Compound; Symmetry; System; Method; Remark; Result
corundum (Al₂O₃); -; interstitial H next to substitutional Ca on the Al site (Hᵢ–Ca_Al), q = +1, S = 1/2, approximately C1 symmetry; r2SCAN on HSE06 geometries; -; "total aluminum spin population -0.01 electrons; total calcium spin population 0.02 electrons; total hydrogen spin population 0.00 electrons; total oxygen spin population 1.00 electrons"
bare Ir(111); -; "band of the C-H stretch of CH2 bonded to C and Ir (mixed with the antisymmetric C-H stretch of CH3 bonded to C; the higher in wavenumber of 2 such; one mode per cell) at the reacting site after the step ZnEt* → Zn* + Et* (earlier: ZnEt2 dissociates at its bond to Et), 1.0 nm² cell"; rev-vdW-DF2; "not checked against measurements; the product may have lower forms"; IR intensity per cell from the dynamic dipole normal to the surface 1.1 km/mol
amorphous InGaZnO₄ surface carrying 6.9 × 10¹⁴ OH/cm²; -; "band of the bend of OH bonded to Al and In (mixed with the bend of OH bonded to Ga and In; the higher in wavenumber of 2 such; one mode per cell) at the reacting site after the step O-H* + O-AlCl2* → (O)2AlCl* + HCl (earlier: AlCl3 monomer binds at O-H and loses Cl as HCl), lateral cell size 1.2 nm²"; r2SCAN+rVV10; "such values missed their lab check in r2SCAN+rVV10; one small patch, and a learned potential made the glass; other bonds also changed, which the equation doesn't show; the product may have lower forms"; harmonic frequency ω 756 1/cm
gaseous Y(NCO)3⁻; -; doublet, anion of: tris(isocyanato)yttrium; ωB97X-D3(BJ); -; zero point energy (ZPE) 1.038 eV
sinoite (Si₂ON₂); -; substitutional Sr on the Si site (Sr_Si); DFT-HSE06; -; "d_NN(Sr–O) at q = 0 2.20 Å; off-centre displacement of the Sr atom at charge 0 2.07 Å"
a-Al₂O₃-coated a-In₃GaZn₂O₈; -; "O atom (bonded to 1 W at 1.78 Å and 1 Zn at 2.15 Å with an angle of 102°; bonded to the added W; 6.3 Å into the amorphous In3GaZn2O8 from the other interface) at W on In's site with added H (charge +3; spin moment 1 μB; 7.0 Å into the amorphous In3GaZn2O8 from the interface) in a stack"; PBEsol ΔSCF on HSE06 geometries; "atoms' shifts narrowly missed their lab check; one small model of the interface; includes a wider rearrangement of the stack"; "O 1s ΔBE (initial-state part, ref. mean BE inside a-In₃GaZn₂O₈ without the defect) 1.69 eV; ΔBE(O 1s), final-state component, w.r.t. avg. BE inside defect-free a-In₃GaZn₂O₈ -0.61 eV"
(100) surface of silicon, initially bare with p(2×2) buckled dimers, after addition of 10.2 chlorine atoms per square nanometer; -; one impact of a neutral 25 eV H atom, impinging along the normal, aimed 0.1 Å from the highest Si, with the line 1.85 Å from an Cl atom 1.0 Å over the top and 0.10 Å from an Si atom in the top level, surface at 0 K; r2SCAN molecular dynamics; "the pseudopotentials make the closest collision's repulsion too low; one trajectory, not a mean"; "max. H depth relative to the highest host atom (positive below, negative above) -0.67 Å; distance of closest approach between the projectile and any Cl atom 1.73 Å; distance of closest approach between the projectile and any Si atom 0.70 Å; energy of the most energetic Si recoil in the target 2.86 eV; energy of the most energetic Cl recoil in the target 0.28 eV"
third transition state of the Si-O cleavage reaction in the aqueous etching of SiO₂ by HF (modeled with the SiF₃-OSiH₃ cluster); -; "4 further explicit waters, etchant at 1 mol/L, associative path; at this point: H transfer"; B3LYP-D4/C-PCM; -; "internuclear distance of the scissile Si–O bond to the leaving group 1.818 Å; magnitude of the imaginary frequency ν‡ 534 1/cm"
baddeleyite-type HfO₂; -; substitutional Zr on the Hf site next to substitutional C on the O site (Zr_Hf–C_O), charge -1, spin 1/2, on the O site with 4 Hf at a mean 2.20 Å, about C1 symmetry, nucleus: Zr with 6 O at 2.06 to 2.30 Å and 1 C at 2.18 Å, part of the defect, 2.18 Å from the atom with the most spin; DD-PBE0 on HSE06 geometries; "this charge is never the stable one; the isotropic part lacks core polarization"; ⁹¹Zr dipolar hyperfine term T (A∥ = a_iso + 2T) -8.41 MHz
RhAl; Pm-3m; Cu migration by the vacancy mechanism, on Al's site, paired with a vacancy of Al; RPBE on r2SCAN geometries; "not checked against measurements; activation energies built on it missed their lab check"; "migration barrier in all three dimensions 2.13 eV; E_saddle,max (solute hops) − E_min (solute–vacancy pair) 2.13 eV"
non-polar orthorhombic (Pbcn) HfO2 with Al on 9.38% of the cation sites and V on 9.38% of the cation sites; -; stress-free, one quasi-random Hf26Al3V3O64 cell; r2SCAN+rVV10; -; cell volume divided by the number of cation sites 34.80 Å³
Pt diffusion along the (101̄2)[12̄10] symmetric tilt grain boundary in hcp Ru; -; -; DFT-PBEsol; the same calculation in r2SCAN missed its lab check; "Pt–V pair migration energy along [12̄10] (Ru sites) 2.75 eV; Pt–V pair migration energy along [101̄1̄] (Ru sites) 3.02 eV"
non-crystalline Ta₂O₅ with 4.7 surface OH per nm²; -; "reaction O-Ti(OiPr)3* + H2O → O-Ti(OH)(OiPr)2* + iPrOH (co-reactant's ligand exchange; following O-H* + Ti(OiPr)4 → O-Ti(OiPr)3* + iPrOH; the grafted Ti is bonded to two O and one OH of the surface), 1.27 nm² slab cell"; r2SCAN+rVV10; "not checked against measurements; one patch of a glass that a learned potential made"; "energy of adsorption before reaction, with negative values for bound states -0.74 eV; energy of the separated products relative to the separated reactants 1.05 eV; reaction energy at the most stable site found, from separated reactants to separated products 0.12 eV; reaction energy excluding product desorption (separated reactants to adsorbed products) 0.15 eV; energy of desorption of the gaseous product 0.91 eV"
gaseous GaFI; -; name: fluoroiodogallium; binary-encounter-Bethe (BEB) theory on G0W0 levels//ωB97X-D3(BJ); not checked against measurements; "electron-impact ionisation rate coefficient for Maxwellian electrons at kT = 2 eV 3.9e-16 m³/s; electron-impact ionisation rate coefficient for Maxwellian electrons at kT = 3 eV 2.9e-15 m³/s; electron-impact ionisation rate coefficient for Maxwellian electrons at kT = 5 eV 1.7e-14 m³/s; electron-impact ionisation rate coefficient for Maxwellian electrons at kT = 10 eV 7.5e-14 m³/s"
bixbyite In₂O₃; -; substitutional Ti on the In site next to substitutional Ga on the In site (Ti_In–Ga_In), charge +1, on the In site with 6 O at 2.13 to 2.23 Å, atom: O with 1 Ti at 1.86 Å and 2 In at 2.21 to 2.26 Å, 1.9 Å from the defect; HSE06 ΔSCF on r2SCAN geometries; such values missed their lab check; ΔBE(O 1s) vs. defect-free bulk 0.12 eV
gas-phase dissociative ionization e⁻ + InCl2(iPr-amd) → InCl(iPr-amd) + Cl⁺ + 2 e⁻; -; iPr-amd: N,N'-diisopropylacetamidinato; PBE0-D3(BJ)//ωB97X-D3(BJ); not checked against measurements; thermochemical threshold E_th(0 K) 17.01 eV